Calculated properties

| Compound | Space group | System | Method | Remark | Result |
|---|---|---|---|---|---|
| amorphous multicomponent oxide with In, Ga and Zn cations in a mole ratio of 5:1:6 | - | In atom (bonded to 5 O; 3.20 Å from the defect) at interstitial H (charge -1; as a hydroxyl; nearest metals Zn at 2.3 Å, Zn at 2.4 Å, Zn at 2.5 Å, In at 2.5 Å and Zn at 2.8 Å) | LAK on r²SCAN geometries | such values missed their lab check, which had only other elements; a learned potential made the glass; it may ionize in a larger cell; metals trap two of the electrons, and in HSE06 such forms are almost never as stable as charge +1 | ¹¹⁵In NQCC (C_Q) 204 MHz |
| alpha-Al2O3 | R-3c | Mg–H defect pair (Mg_Al–H_i), spin magnetic moments of 2 and 1 μB in charge states +2 and +1, respectively | DD-r²SCAN | it has rearranged away from the named sites; one charge is never the lowest (negative U); such barriers missed their lab check, and real ones can be far lower | Eb,p (classical, CC diagram, q = +1 before capture) 0.00 eV; Marcus barrier height for hole trapping at the defect with charge +1 0.00 eV |
| paraguanajuatite (Bi2Se3) | - | P-on-Bi substitution (P_Bi) | HSE06 | a charge may not be stable; a further charge may be stable; this method missed its lab check | highest stable charge q 2 e; minimum stable charge state 0.00 e |
| polar orthorhombic (Pca21) HfO2 with Al on 12.5% of the cation sites and Mo on 6.25% of the cation sites | - | stress-free, one quasi-random Hf26Al4Mo2O64 cell, uniform polarization reversal with oxygen crossing the cation planes, through Pbcm | r²SCAN | the same calculation in r2SCAN+rVV10 missed its lab check; real films switch at far lower fields | Ec (intrinsic, max. path slope, forward) 16.2 MV/cm; intrinsic Ec from the steepest slope of the path (backward) 17.8 MV/cm |
| the gas-phase dissociation GaMe(NEt2) → GaMe + NEt2 | - | - | CCSD(T)//ωB97X-D3(BJ) | not checked against measurements | BDE(0 K) 1.59 eV |
| N-decorated O vacancy near the interface of amorphous Hf0.5Zr0.5O2 on amorphous SiO2 | - | 1.2 angstroms inside the Hf0.5Zr0.5O2 (amorphous) from interface 1 | HSE06 | one site in one model | total spin moment in charge state -1 0.00 μB; d(N–Hf), shortest bond of the N atom, q = -1 2.010 Å; IAO charge of the N atom, charge state -1 -0.90 e |
| α-cristobalite SiO2(101) with 4.9 single silanols per nm² | - | reaction O-GeH3* + H2O → O-GeH2(OH)* + H2 (co-reactant's ligand exchange; following O-H* + Ge2H6 → O-GeH3* + GeH4; the grafted Ge is bonded to one O of the surface; GeH3 = germyl), 1.63 nm² cell | transition-state theory on HSE06-D3(BJ)//r²SCAN+rVV10 with a CCSD(T) cluster correction | r2SCAN+rVV10 missed its lab check on barriers | log10 of the first-order rate constant in s⁻¹ for barrier crossing from the adsorbed state at 300 °C -7.8; log10 of the first-order rate constant in s⁻¹ for barrier crossing from the adsorbed state at 400 °C -5.1 |
| Co migration along the Ti-terminated Ir(111)/TiN(111) coincidence interface | - | 16:13 surface unit cells, twist angle 13.9°, in-plane strain in TiN of 0.8% and 0.8% | PBEsol | the same calculation in r2SCAN missed its lab check; an idealized interface | relative energy of substitutional Co, referenced to the most stable Co state there 0.00 eV; energy of the Co_Ir–v_Ir pair above the most favourable Co configuration there 1.49 eV |
| (110) face of bare tungsten | - | ordered monolayer of the carboxylic acid C3H6O2 (R-COOH → RCOO* + ½ H2, R = ethyl) | rev-vdW-DF2 | not checked against measurements; a small difference, which magnifies errors; at one density or more, a carboxylate has bent over, and binds through its carbon too | reaction energy ΔEr per molecule inserted into the monolayer (from 3.54 to 4.04 molecules/nm², negative if downhill) -1.7 eV |
| heterolytic Nb–iPr cleavage of gas-phase Nb(iPr)F4 by electron impact, yielding NbF4⁻ and the 2-propyl cation with the electron scattered | - | - | B2GP-PLYP-D3(BJ)//ωB97X-D3(BJ) | not checked against measurements | thermochemical reaction threshold ΔE(0 K) 7.92 eV |
| N2 interstitial in amorphous In-Zn oxide with a cation ratio of In:Zn = 1:5 | - | void-adjacent site where it sits as molecular N2 in charge state 0, neither N bonded to a metal, EF at the CBM, relative to N2 gas | r²SCAN | a learned potential made the glass; not checked against measurements; without dispersion; one site in one model; includes a lasting rearrangement of the glass | energy required to form the defect in charge state 0 1.41 eV |
| a-In-Zn-O (cation ratio In:Zn = 5:1) | - | O atom (bonded to 3 In and 1 Zn at 2.03 to 2.32 Å), quenched structure 4, no defects | r²SCAN with semicore states | such values missed their lab check; a learned potential made the glass | NQCC C_Q for ¹⁷O 4.53 MHz |
| reaction Al(N(CH3)2)2(acac)* → Al(N(CH3)2)2* + acac* on Al/Cu-terminated η2-CuAl(001) (axes b < c < a) | - | acac: acetylacetonate | r²SCAN+rVV10//rev-vdW-DF2 | this method puts whole depositions too far uphill | ΔE of reaction with adsorbates at infinite separation 0.17 eV |
| reaction Co(tmeda)Cl2* → CoCl2* + tmeda* on Co/Si-terminated CoSi(100) precovered with 10.2 H per nm² | - | 1.56 nm² cell, tmeda: tetramethylethylenediamine | harmonic transition-state theory on optB88-vdW//rev-vdW-DF2 | the same calculation in rev-vdW-DF2 missed its lab check on clean surfaces' barriers; the barrier may be too high, as the path starts above the reactants' lowest state; only an estimate, as no saddle converged; may be too fast, as any rise to the separated fragments isn't counted | log10 of the forward rate coefficient in s⁻¹ at 200 °C 7.9; log10 of the forward rate coefficient in s⁻¹ at 300 °C 9.4; log10 of the forward rate coefficient in s⁻¹ at 400 °C 10.4; log10(reaction probability per collision from the gas) at 300 °C, site blocking by the layer ignored -0.8 |
| trigonal Nb2N (niobium nitride) | P-31m | Pd-on-Nb substitution (Pd_Nb) | r²SCAN | - | q_Bader(Pd) -0.56 e; local magnetic moment on Pd 0 μB; Ω_rel 0.4 Å^3; shortest Pd-N interatomic distance 2.29 Å; shortest Pd-Nb interatomic distance 2.77 Å |
| first transition structure in the reaction where NH3 cleaves the Si–N bond of Si(OH)3–NH2 (a molecular model of silicon nitride) in water | - | 3 further explicit waters, etchant at 1 mol/L, associative path; at this point: Si-N forms | B3LYP-D4/C-PCM | - | silicon–nitrogen separation along the bond to the leaving group 1.898 Å; imag. freq. (abs. value) 85 1/cm; bond-forming Si–N distance 2.595 Å; angle between the incoming and leaving groups at the reaction center 172 deg |